Simulation summary

Ca8N4S (F-43m) / DFT-r2SCAN / mean on site force constant (Ca) 110 N/m / mean on site force constant (N) 106 N/m / mean on site force constant (S) 103 N/m
CuNb3O8 (P21/c) / DFT-r2SCAN / mean on site force constant (Cu) 52 N/m / mean on site force constant (Nb) 455 N/m / mean on site force constant (O) 205 N/m
GaAlCr2O6 (R3) / r²SCAN+U / mean on site force constant (Ga) 278 N/m / mean on site force constant (Al) 293 N/m / mean on site force constant (Cr) 396 N/m / mean on site force constant (O) 262 N/m
Ca2AlWO6 (P21/c) / r²SCAN+U / mean on site force constant (Ca) 123 N/m / mean on site force constant (Al) 280 N/m / mean on site force constant (W) 605 N/m / mean on site force constant (O) 222 N/m
Ba3Sb2P (P-62m) / r²SCAN+rVV10 / mean on site force constant (Ba) 63 N/m / mean on site force constant (Sb) 75 N/m / mean on site force constant (P) 83 N/m
CoNi$_{2}$TeO$_{6}$ (#146) / r²SCAN+U / mean on site force constant (Ni) 208 N/m / mean on site force constant (Co) 160 N/m / mean on site force constant (Te) 693 N/m / mean on site force constant (O) 225 N/m
AlCuCa$_{2}$O$_{5}$ (#46) / DFT-r2SCAN / mean on site force constant (Ca) 133 N/m / mean on site force constant (Cu) 291 N/m / mean on site force constant (Al) 434 N/m / mean on site force constant (O) 193 N/m
Ba3Co2RuO9 (Cm) / r²SCAN+U / mean on site force constant (Ba) 91 N/m / mean on site force constant (Co) 457 N/m / mean on site force constant (Ru) 558 N/m / mean on site force constant (O) 180 N/m
Sr3YIrO6 (R-3c) / DFT-r2SCAN / mean on site force constant (Sr) 117 N/m / mean on site force constant (Y) 289 N/m / mean on site force constant (Ir) 544 N/m / mean on site force constant (O) 159 N/m
Pt$_{2}$Ta (#63) / DFT-r2SCAN / mean on site force constant (Ta) 187 N/m / mean on site force constant (Pt) 155 N/m
Zn$_{2}$GeS$_{4}$ (#121) / DFT-r2SCAN / mean on site force constant (Zn) 108 N/m / mean on site force constant (Ge) 267 N/m / mean on site force constant (S) 155 N/m
HgCdSe2 (P-4m2) / r²SCAN+rVV10 / mean on site force constant (Hg) 67 N/m / mean on site force constant (Cd) 87 N/m / mean on site force constant (Se) 113 N/m